Simulation summary

Calculations on the etch step (*O)3SiF + NH3(g) → (*O)2SiF(NH2) + *OH (NH3 breaking the Si-O back bond) on α-cristobalite SiO2(101) surface with 4.9 single silanols/nm² (1.63 nm² cell) with r²SCAN+rVV10 (remark: not checked against measurements) yield an adsorption energy of the pre-reaction complex (negative if exothermic) of -0.81 eV, an E_rxn (product minus isolated reactants) of 0.25 eV and an energy of reaction from isolated reactants to product at the most favorable site sampled of 0.16 eV.

With r²SCAN + T-matrix and Boltzmann transport, we obtain for Ca_{In} in cubic InAs (No. 216) (charge -1, no free-carrier scattering, 1e20 defects/cm³) (remark: this method missed its lab check on dopants that give free carriers; the host's gap nearly or wholly closes in this functional) a mean phonon-defect scattering rate at 0.5 THz (mass perturbation only) of 0.026 ns⁻¹, a mean phonon-defect scattering rate at 1 THz (mass perturbation only) of 0.57 ns⁻¹, a mean phonon-defect scattering rate at 1.5 THz (mass perturbation only) of 6.6 ns⁻¹ and a mean phonon-defect scattering rate at 2 THz (mass perturbation only) of 30 ns⁻¹.

With r²SCAN, we obtain for Si on N's site next to a vacancy of N in β-Si3N4 (P63/m) (on the N site with 3 Si neighbours at a mean 1.74 Å and the N site with 3 Si neighbours at a mean 1.74 Å, net spin 0 μB at charge 0 and 1 μB at charge -1, in a metastable form at charge 0) (remark: one charge is never the lowest (negative U); such barriers missed their lab check, and real ones can be far lower) a height of the crossing point above the initial-state minimum in the configuration coordinate diagram, electron capture at q = 0 of 1.60 eV, an electron capture barrier from Marcus theory (initial charge state 0) of 1.61 eV, a classical hole capture barrier at charge -1 from the configuration coordinate diagram of 1.18 eV and a Marcus barrier for valence-band hole capture by the -1 charge state of 0.86 eV.

With ωB97X-D3(BJ), we obtain for gaseous XeF2⁺ (doublet, cation of: xenon difluoride) a Xe(center)–F(ligand) distance of 1.907 Å and a θ_F-Xe-F of 152 deg.

With r²SCAN, we obtain for polar Pca2₁ HfO2 containing Ni on 6.25% of cation sites together with compensating O-site vacancies on 3.12% of O sites (stress-free, one quasi-random Hf30Ni2O62 cell, uniform polarization reversal through the tetragonal structure) (remark: not checked against measurements; the tetragonal structure is distorted) a switching barrier E_b of 60.4 meV per formula unit, an E_reversed − E_initial (dopants fixed in place) of 6.5 meV per formula unit and a spontaneous polarisation along c, taken as half the switched charge of 44.5 μC cm⁻².

Calculations on the formation of SiHCl2SiClF2 from SiHCl3 and SiF2 via gas-phase insertion with PW6B95-D3(BJ)//ωB97X-D3(BJ) yield a H(products) − H(reactants) at 298 K of -124.5 kJ/mol.

Calculations on the gas-phase ion-pair formation e⁻ + TaO2(OH) → TaO2⁺ + OH⁻ + e⁻ with r²SCAN-D4//ωB97X-D3(BJ) (remark: not checked against measurements) yield a thermochemical threshold at 0 K of 11.98 eV.

With r²SCAN, we obtain for Au_{Ga} in zincblende GaP (No. 216) (net spin 3 μB at charge +1 and 2 μB at charge 0) (remark: the spin is unsure; a lower electronic state was found; one charge would lose its carrier to a band; such energies were too low in their lab check) a vertical luminescence energy for conduction-band electron capture, initial defect charge +1 of 1.74 eV and a vertical photoionization energy for hole emission from charge state +1 of 0.11 eV.

With HSE06 on r²SCAN+rVV10 geometries, we obtain for Hf0.5Zr0.5O2 (Pca2₁) doped with Ti at 9.38% of the cation sublattice (stress-free, one quasi-random Zr15Hf14Ti3O64 cell, uniform polarization reversal with the polar and spacer layers swapping roles) (remark: not checked against measurements; may be too low, as this method's own top may lie elsewhere; another path to the same state is lower) a switching barrier E_b of 17.6 meV per formula unit.

Calculations on the aqueous cleavage of the Si-O bond of Si(OH)3-OSiH3 (a cluster model of SiO2) by water (helped by F⁻) (3 further explicit waters, etchant at 1 mol/L, associative path) with PBE0-D3(BJ)/SMD//B3LYP-D4 (remark: this method missed its lab check; the change with temperature is unreliable) yield a log10(k_Eyring/s⁻¹) per bond at 80 °C with 1 mol/L etchant of 0.6.

With harmonic free energies on r²SCAN+rVV10//rev-vdW-DF2, we obtain for an adlayer of NH3 on Cu(111) (0.9 nm² cell) (remark: rough, and ignores reactions) a θ_eq(200 °C, 10 Pa NH3) of 0.0 per nm², a θ_eq(300 °C, 10 Pa NH3) of 0.0 per nm² and a θ_eq(400 °C, 10 Pa NH3) of 0.0 per nm².

Calculations on Sc3MgRu2 (P4/mmm) (averaged over orientations, single crystal with fully diffuse surfaces) with r²SCAN + a Boltzmann size-effect model (remark: not checked against measurements; its bulk resistivity comes from a calculation that missed its lab check) yield an electrical resistivity as a 5 nm thin film at 295 K of 25.0 μΩ cm, an electrical resistivity as a 10 nm thin film at 295 K of 18.4 μΩ cm, an electrical resistivity as a 20 nm thin film at 295 K of 15.0 μΩ cm and an electrical resistivity as a 50 nm thin film at 295 K of 13.0 μΩ cm.

Calculations on w-AlN:Gd with Gd at 16.7% of cation sites ((0001) film at 0% biaxial strain, one quasi-random Al40Gd8N48 cell, uniform polarization reversal through the layered hexagonal structure) with r²SCAN yield a spontaneous polarisation along c, taken as half the switched charge of 121.1 μC cm⁻².

Calculations on a free pair of neutral arsenic and cadmium atoms (lowest electronic state found, spin-unrestricted) with scalar-relativistic r²SCAN yield a twice the total spin projection (2S_z) at 0.3 Å of 1, a twice the total spin projection (2S_z) at 0.4 Å of 1, a twice the total spin projection (2S_z) at 0.45 Å of 1, a twice the total spin projection (2S_z) at 0.5 Å of 1, a twice the total spin projection (2S_z) at 0.6 Å of 1 and a twice the total spin projection (2S_z) at 0.7 Å of 1.

Calculations on an O atom (bonded to 4 Zn; 3.03 Å from the defect) at an O vacancy holding one H (charge -1; as H on metal; the missing O was bonded to 1 In and 3 Zn; nearest metals Zn at 1.8 Å, Zn at 2.2 Å, In at 2.3 Å, Zn at 2.5 Å and Zn at 3.1 Å) in amorphous In-Zn oxide (In:Zn = 1:5) with r²SCAN (remark: such values missed their lab check; a learned potential made the glass; it may ionize in a larger cell; metals trap two of the electrons, and in HSE06 such forms are almost never as stable as charge +1) yield a nuclear quadrupole coupling constant C_Q of ¹⁷O of 2.32 MHz and an asymmetry parameter of the nuclear quadrupole interaction of 0.89.

With rev-vdW-DF2//r²SCAN+rVV10, we obtain for the reaction PCl3 → PCl2* + Cl* on clean Ge(100)-p(2×2) with buckled dimers (1.28 nm² cell) (remark: not checked against measurements) a reaction energy to the adsorbed products, relative to the separated reactants of -1.91 eV.